DFT results

Formula	Space group	System	Method	Remark	Result
TaRh$_2$Al$_5$	I4/mmm	-	TPSS	-	density of states within about 0.2 eV of the Fermi energy 0.173 states/eV per atom
Mg$_3$RuPd$_2$Ge$_3$	P-62m	-	TM	-	density of states within about 0.2 eV of the Fermi energy 0.472 states/eV per atom
V$_3$Mo$_2$	R-3m	-3% uniaxial strain along [11-20]	r²SCAN	-	density of states within about 0.2 eV of the Fermi energy 0.763 states/eV per atom; energy relative to the unstrained structure 7.599 meV/atom; uniaxial stress (tension positive) -6.030 GPa
Hf$_4$RuAlC$_2$	P-6m2	-	r²SCAN	-	density of states within about 0.2 eV of the Fermi energy 0.523 states/eV per atom
VCo$_3$	I4/mmm	-	r²SCAN	doubtful	density of states within about 0.2 eV of the Fermi energy 0.908 states/eV per atom; average Fermi velocity 3.040 10⁵ m/s; degree of spin polarisation around E$_F$ -59.15 %; largest single-site spin moment (m$_{max}$) 1.627 Bohr magnetons
W$_2$RuPt	Pmmm	-	r²SCAN	-	density of states within about 0.2 eV of the Fermi energy 0.512 states/eV per atom; average Fermi velocity 5.461 10⁵ m/s; G$_{Hill}$ 159.3 GPa; Young's modulus E in the Hill approximation 409.1 GPa; Poisson's ratio from the Hill-averaged bulk and shear moduli 0.284; aggregate compressional wave velocity V$_P$ 5.373 km/s
Co$_2$Cu$_3$	R-3m	-	PBEsol	-	density of states within about 0.2 eV of the Fermi energy 0.548 states/eV per atom; degree of spin polarisation around E$_F$ -41.16 %; G$_{Hill}$ 78.65 GPa; Young's modulus E in the Hill approximation 207.8 GPa; elastic stiffness coefficient c$_{11}$ 337.4 GPa; elastic stiffness coefficient c$_{12}$ 143.6 GPa
Lu$_6$CN$_2$	C2/m	-	r²SCAN	-	density of states within about 0.2 eV of the Fermi energy 0.485 states/eV per atom; G$_{Hill}$ 53.94 GPa; Young's modulus E in the Hill approximation 135.7 GPa; Poisson's ratio from the Hill-averaged bulk and shear moduli 0.257; aggregate compressional wave velocity V$_P$ 3.959 km/s; transverse sound velocity v$_t$ of the polycrystalline aggregate 2.263 km/s
Au6InSn	Cmmm	-	rSCAN	-	density of states within about 0.2 eV of the Fermi energy 0.346 states/eV per atom
MoReIrGe	F-43m	-	PBEsol	-	density of states within about 0.2 eV of the Fermi energy 1.043 states/eV per atom; average Fermi velocity 2.824 10⁵ m/s
WMoSi$_3$C$_5$	R3m	-1.5% biaxial strain in the (0001) plane	PBEsol	-	density of states within about 0.2 eV of the Fermi energy 0.354 states/eV per atom; energy relative to the unstrained structure 8.164 meV/atom; average in-plane stress (tensile positive) -7.839 GPa
Hf$_3$RhCo$_2$Al$_3$	P-62m	-	PBEsol	-	density of states within about 0.2 eV of the Fermi energy 0.628 states/eV per atom
AgZn$_4$As$_3$	R-3m	-	PBEsol	-	density of states within about 0.2 eV of the Fermi energy 0.114 states/eV per atom
Ti$_4$TaC$_5$	I4/m	at 15 GPa	r²SCAN	-	density of states within about 0.2 eV of the Fermi energy 0.192 states/eV per atom
ZnPb$_4$Se$_2$Te$_3$	C2/m	on the lattice of ZnHg4Se2Te3	r²SCAN	-	density of states within about 0.2 eV of the Fermi energy 0.043 states/eV per atom
Sc5Sb	Cmmm	on the lattice of Ti5Sb	r²SCAN	-	density of states within about 0.2 eV of the Fermi energy 1.312 states/eV per atom
Pd2Si	P-62m	-2% biaxial strain in the (11-20) plane	PBEsol	-	density of states within about 0.2 eV of the Fermi energy 0.200 states/eV per atom; energy relative to the unstrained structure 6.355 meV/atom; average in-plane stress (tensile positive) -3.566 GPa
Fe$_4$Co$_3$Pt	I4/mmm	-	r²SCAN	-	density of states within about 0.2 eV of the Fermi energy 0.558 states/eV per atom; degree of spin polarisation around E$_F$ -55.74 %; largest single-site spin moment (m$_{max}$) 2.993 Bohr magnetons
Au$_3$SbO$_6$	Cmmm	-	PBEsol	-	density of states within about 0.2 eV of the Fermi energy 0.408 states/eV per atom
Ni$_2$CuSn	P4/mmm	-	SCAN+rVV10	-	density of states within about 0.2 eV of the Fermi energy 0.507 states/eV per atom; average Fermi velocity 4.965 10⁵ m/s
HfV$_5$Cr$_2$	I4/mmm	-	HSE06	-	density of states within about 0.2 eV of the Fermi energy 1.142 states/eV per atom; elastic stiffness coefficient c$_{11}$ 277.6 GPa; elastic stiffness coefficient c$_{12}$ 153.0 GPa; elastic stiffness coefficient c$_{13}$ 153.9 GPa; elastic stiffness coefficient c$_{33}$ 282.0 GPa; elastic stiffness coefficient c$_{44}$ -30.58 GPa
ZrSi	Cmmm	-	PBEsol	-	density of states within about 0.2 eV of the Fermi energy 0.471 states/eV per atom; average Fermi velocity 4.751 10⁵ m/s
HfTi$_3$CrC$_5$	R3m	-2.25% biaxial strain in the (0001) plane	revTPSS	-	density of states within about 0.2 eV of the Fermi energy 0.274 states/eV per atom
ReO$_3$	P6/mmm	on the lattice of WO3	PBEsol	-	density of states within about 0.2 eV of the Fermi energy 0.206 states/eV per atom; average Fermi velocity 7.185 10⁵ m/s
ScMn$_2$Al$_4$	I4/mmm	on the lattice of ScMn2Ga4	r²SCAN+rVV10	-	density of states within about 0.2 eV of the Fermi energy 0.454 states/eV per atom; degree of spin polarisation around E$_F$ -28.09 %; largest single-site spin moment (m$_{max}$) 2.928 Bohr magnetons
Sc$_2$AsSb	P4/mmm	-	HSE06	-	density of states within about 0.2 eV of the Fermi energy 0.079 states/eV per atom
Nb$_6$CuAsP	P-6	-1.2% biaxial strain in the (0001) plane	HSE06	-	density of states within about 0.2 eV of the Fermi energy 0.696 states/eV per atom; energy relative to the unstrained structure 2.794 meV/atom; average in-plane stress (tensile positive) -2.520 GPa
TiTaCo	Fmmm	+1.5% biaxial strain in the (010) plane	PBEsol	-	density of states within about 0.2 eV of the Fermi energy 1.153 states/eV per atom; energy relative to the unstrained structure 4.907 meV/atom; average in-plane stress (tensile positive) 3.625 GPa
NiSi$_2$	Fm-3m	+1.5% biaxial strain in the (001) plane, other dimensions held	r²SCAN	-	density of states within about 0.2 eV of the Fermi energy 0.278 states/eV per atom; average Fermi velocity 6.874 10⁵ m/s; energy relative to the unstrained structure 5.689 meV/atom; average in-plane stress (tensile positive) 4.795 GPa
Sr2FeNbO6	Fm-3m	-	LDA	-	density of states within about 0.2 eV of the Fermi energy 0.310 states/eV per atom; degree of spin polarisation around E$_F$ 7.31 %; largest single-site spin moment (m$_{max}$) 3.566 Bohr magnetons
Zr$_2$Ni$_4$ZnAl	P-3m1	-	HSE06	-	density of states within about 0.2 eV of the Fermi energy 0.554 states/eV per atom
Nb$_2$Ir$_3$Zn	P4/mmm	-	PBEsol	-	density of states within about 0.2 eV of the Fermi energy 0.724 states/eV per atom